DFT results

1. orthorhombic lutetium sulfide (Lu2S3) [Pnma, no. 62], uniaxial strain ε = -2% along [001]: r²SCAN lattice parameter a 10.49 angstrom, b 3.786 angstrom, c 10.17 angstrom, density ρ 7.335 g cm⁻³, average nearest-neighbour interatomic distance 2.714 angstrom, min. S–1NN distance 2.686 angstrom; vs experiment: unstrained Lu2S3 (corundum, R-3c): density 6.26 g/cm³
2. tetragonal NiCoPd2Ge2 [P-4m2, no. 115]: r²SCAN lattice parameter a 3.599 angstrom, c 6.233 angstrom, density ρ 9.786 g cm⁻³, average nearest-neighbour interatomic distance 2.380 angstrom
3. trigonal Al4Cu2AgIr [P3m1, no. 156], uniaxial strain ε = -0.8% along [0001]: r²SCAN lattice parameter a 4.203 angstrom, c 7.780 angstrom, density ρ 7.467 g cm⁻³, average nearest-neighbour interatomic distance 2.516 angstrom, min. Cu–1NN distance 2.515 angstrom, maximum distance from Cu to its first-shell neighbors 3.207 angstrom
4. monoclinic Zn2CuCdO4 [P2/m, no. 10], under 8 GPa: r²SCAN lattice parameter a 5.289 angstrom, b 3.058 angstrom, c 5.305 angstrom, density ρ 7.520 g cm⁻³, average nearest-neighbour interatomic distance 2.038 angstrom, min. O–1NN distance 1.951 angstrom
5. tetragonal MoNb5 [P4/mmm, no. 123]: r²SCAN lattice parameter a 3.262 angstrom, c 9.881 angstrom, density ρ 8.852 g cm⁻³, average nearest-neighbour interatomic distance 2.814 angstrom
6. trigonal CaB2F8 [P-3m1, no. 164], -0.8% (0001) biaxial strain: rev-vdW-DF2 lattice parameter a 5.593 angstrom, c 5.048 angstrom, density ρ 2.595 g cm⁻³, average nearest-neighbour interatomic distance 1.484 angstrom, min. B–1NN distance 1.373 angstrom, maximum distance from B to its first-shell neighbors 1.429 angstrom
7. monoclinic RhVTi [P2/c, no. 13]: r²SCAN lattice parameter a 6.052 angstrom, b 6.198 angstrom, c 9.677 angstrom, density ρ 7.777 g cm⁻³, average nearest-neighbour interatomic distance 2.540 angstrom, lattice angle β of the conventional cell 108.3 °
8. Ca3Ni8In [R3m], at 10 GPa: r²SCAN lattice parameter a 4.855 angstrom, c 23.91 angstrom, density ρ 7.192 g cm⁻³, average nearest-neighbour interatomic distance 2.545 angstrom, min. Ni–1NN distance 2.390 angstrom, maximum distance from Ni to its first-shell neighbors 2.464 angstrom
9. K2TaBr6 [Fm-3m]: r²SCAN lattice parameter a 10.47 angstrom, density ρ 4.269 g cm⁻³, average nearest-neighbour interatomic distance 2.814 angstrom
10. hexagonal GaRu3Ge2 [P6/mmm, no. 191], P6/mmm chemical order, 60% hetero-pairs: r²SCAN lattice parameter a 5.403 angstrom, c 3.927 angstrom, density ρ 8.666 g cm⁻³, average nearest-neighbour interatomic distance 2.540 angstrom
11. NaGaBi [C2/m]: r²SCAN lattice parameter a 10.61 angstrom, b 4.488 angstrom, c 7.399 angstrom, density ρ 5.761 g cm⁻³, lattice angle β of the conventional cell 99.10 °
12. trigonal PtNbHfS6 [P3m1, no. 156], -3% (0001) biaxial strain: r2SCAN+D3(BJ) lattice parameter a 3.408 angstrom, c 17.32 angstrom, density ρ 6.281 g cm⁻³, average nearest-neighbour interatomic distance 2.443 angstrom, min. Nb–1NN distance 2.478 angstrom, maximum distance from Nb to its first-shell neighbors 2.479 angstrom